Within GLLB-SC, Zn3STe2 (space group P3m1) (+1% uniaxial strain along [1-100]) is found to have a m_e* of 0.15 m₀. TaOBr3 (tantalum oxytribromide) (space group Aem2) was studied in r²SCAN+D3(BJ) (remark: doubtful: the result may have an error that comes from the set-up or the analysis), where its m_e* equals 1.79 m₀. Within MVS, MgSe (space group R-3m) is found to have a m_e* of 0.28 m₀. Within LDA, Rb3ClBr2 (space group P-3m1) is found to have a m_e* of 0.36 m₀. Within PBEsol+D3, Rb3SbO4 (space group Imm2) is found to have a m_e* of 0.44 m₀. Y4PbCaO8 (space group F-43m) was studied in r2SCAN, where its m_e* equals 0.69 m₀. Within GLLB-SC, HgPbSe2 (space group Pmc21) (remark: doubtful) is found to have a m_e* of 0.54 m₀. Ge6H18F2N2Pd (space group C2/m) was studied in r²SCAN+rVV10, where its m_e* equals 1.02 m₀.